Computed values

CoNi12Cu3 [P4/mmm]
functional: vdW-DF2
atomic volume: 12.0 Å^3/atom